Within GGA-PBEsol, the band of the O-H stretch of hydrogen-bonded OH bonded to Si (one mode per cell) at the reacting site after the step O-HfCl3* + H2S → O-HfCl2(SH)* + HCl (earlier: HfCl4 binds at O-H and loses Cl as HCl) on OH-terminated α-cristobalite SiO2(101) with 4.9 single Si-OH groups per nm² (cell area 1.6 nm²) (remark: the product may have lower forms) is found to have a d_avg of the bonds involved in the stretching mode of 0.999 Å.
Within GGA-PBEsol, the band of the O-H stretch of hydrogen-bonded OH bonded to two Al and Zn (the higher in wavenumber of 2 such; one mode per cell) at the reacting site after the step O-SiMe3* + ZnEt2 → O-ZnEt* + SiMe3Et (earlier: SiMe3(NMe2) binds at O-H and loses NMe2 as HNMe2) on hydroxylated (0001) surface of α-Al2O3 at a bridging OH coverage of 15.3 nm⁻² (cell area 1.4 nm²) (remark: another conformer than in r2SCAN+rVV10; the product may have lower forms) is found to have a d_avg of the bonds involved in the stretching mode of 0.985 Å.
The band of the N-H stretch of NH bonded to three Mo (one mode per cell) at the reacting site after the step NH2* → NH* + H* (earlier: NH2 is adsorbed alone) on pristine Mo(110) (cell area 1.1 nm²) was studied in GGA-PBEsol (remark: the product may have lower forms), where its d_avg of the bonds involved in the stretching mode equals 1.028 Å.
The band of the Si-O stretch of O bonded to Mo and Si (mixed with the antisymmetric Mo-O stretch of O bonded to Mo and Si; the lower in wavenumber of 2 such; one mode per cell) at the reacting site after the step O-H* + O-MoO2Cl* → (O)2MoO2* + HCl (earlier: MoO2Cl2 binds at O-H and loses Cl as HCl) on OH/H-terminated Si(100)-(2×1) (one of each per dimer, all OH on the same side of the dimer row) (cell area 1.2 nm²) was studied in rev-vdW-DF2 (remark: the product may have lower forms), where its d_avg of the bonds involved in the stretching mode equals 1.704 Å.